5-atom palladium cluster supported on bare β-Si3N4(0001), lowest flat-lying form
functional: r2SCAN+rVV10
remark: the surface is metastable, as it has a lower form
shortest intracluster Pd–Pd distance: 2.61 angstrom
d_min to surface N: 2.03 angstrom
Bader charge transfer from the cluster to the support (positive when the cluster loses electrons): -0.57 e
net spin magnetisation of the cluster by Hirshfeld partitioning: 0.0 Bohr magnetons
adhesion energy from a single-point free-cluster reference at the supported geometry (positive if bound): 16.39 eV

Pd_6 cluster on the clean wurtzite ZnO(10-10) surface, lowest flat-lying form
functional: r2SCAN+rVV10
shortest intracluster Pd–Pd distance: 2.51 angstrom
d_min to surface O: 1.99 angstrom
Bader charge transfer from the cluster to the support (positive when the cluster loses electrons): 0.12 e
net spin magnetisation of the cluster by Hirshfeld partitioning: 0.0 Bohr magnetons
adhesion energy from a single-point free-cluster reference at the supported geometry (positive if bound): 8.41 eV

Pd_2 cluster on the clean GaAs(110) surface, lowest heaped or upright form
functional: r2SCAN+rVV10
shortest intracluster Pd–Pd distance: 2.64 angstrom
d_min to surface As: 2.36 angstrom
Bader charge transfer from the cluster to the support (positive when the cluster loses electrons): -0.42 e
net spin magnetisation of the cluster by Hirshfeld partitioning: 0.0 Bohr magnetons
adhesion energy from a single-point free-cluster reference at the supported geometry (positive if bound): 5.51 eV

Pd ad-cluster of 3 atoms on Ti(0001), lowest flat-lying form
functional: DFT (PBEsol)
remark: the program warned about an electronic state; the slab's magnetism may be an artefact
shortest intracluster Pd–Pd distance: 2.83 angstrom
d_min to surface Ti: 2.44 angstrom
net spin magnetisation of the cluster by Hirshfeld partitioning: 0.0 Bohr magnetons
adhesion energy from a single-point free-cluster reference at the supported geometry (positive if bound): 14.17 eV